LaYO₂F₂ (space group P4mm)
functional: HSE06
remark: doubtful: it includes the strain energy of another functional's geometry
E_mix (ref. YOF and LaOF, both P4/nmm): 27.55 meV per atom